Calculated properties

GeSi2O6 (C2), (001) plane strained biaxially by -1%; PET-MAD-S 1.6 (machine-learned potential); volume: 12.8 Å³/atom
ordered Sc0.5Ga0.5N (P4/mmm), (001) biaxial strain, ε∥ = +4.5%, ε⊥ = 0; DFT (PBE); energy relative to the unstrained cell: 51.41 meV/atom; mean in-plane stress, positive in tension: 14.91 GPa
BiSbSeTe2, two-dimensional (2D) nanosheet; PBE+D3(BJ); ionization energy: 5.08 eV
SnCSi2O8 (C2), on the lattice of GeCSi2O8; DFT (PBE); calculated band gap: 3.00 eV
Sr2Ca2Bi2O (Imm2); r2SCAN meta-GGA; lowest optical phonon at the zone centre (negative if imaginary): 50.54 cm⁻¹
Sr2PdO3 (Immm), +1% uniaxial strain along [001]; WC; energy relative to the unstrained cell: 1.061 meV/atom; uniaxial stress, positive in tension: 2.381 GPa
ordered Si0.25Ge0.75 (P3m1), (0001) plane strained biaxially by +0.75%; DFT-LDA; volume: 21.7 Å³/atom
CdSn3O4, two-dimensional (2D) nanosheet; PBEsol+U (remark: doubtful); ionization energy: 5.18 eV
Sn2ZnO3 (C2/m); PBEsol+D3(BJ) (remark: doubtful: it includes the strain energy of another functional's geometry); energy of formation: -1.31 eV/atom
Fe3Al2VO8 (C2/m); r2SCAN meta-GGA; net moment: 0.21 μB/atom
GaAlNSb (P3m1); DFT-LDA (remark: doubtful); mean Fermi velocity: 7.880 10⁵ m/s
Sc2Ge2Se5 (P-3m1); DFT-LDA; elastic constant C13: 21.56 GPa; elastic constant C33: 62.69 GPa; elastic constant C44: 15.62 GPa